Simulation summary

r2SCAN meta-GGA run on Ca4Cs2SiAs2 (I4/mmm) finished: theoretical band gap = 1.33 eV